DFT results

r2SCAN+rVV10 predicts that Bi5InSr2 in I4/mmm has a shear modulus G of 12.4 GPa, a Young's modulus E of 34.1 GPa, a Poisson coefficient of 0.37, a crystallographic density Dx of 8.90 g/cc, a hydrostatic bulk modulus of 44.9 GPa and an AU of 1.9.
r2SCAN+rVV10 predicts that rubidium germanium bromide in R3m has a shear modulus G of 9.2 GPa, a Young's modulus E of 22.8 GPa, a Poisson coefficient of 0.23, a crystallographic density Dx of 3.93 g/cc, a hydrostatic bulk modulus of 13.7 GPa and an AU of 1.6.
r2SCAN+U gives Mg14NiVO16 in P4/mmm a shear modulus G of 132 GPa, a Young's modulus E of 315 GPa, a Poisson coefficient of 0.19, a crystallographic density Dx of 3.92 g/cc, a hydrostatic bulk modulus of 171 GPa and an AU of 0.06.
r2SCAN+rVV10 predicts that lithium triflate in P2_1/c has a shear modulus G of 7.5 GPa, a Young's modulus E of 19.7 GPa, a Poisson coefficient of 0.31, a crystallographic density Dx of 2.24 g/cc, a hydrostatic bulk modulus of 17.2 GPa and an AU of 0.66.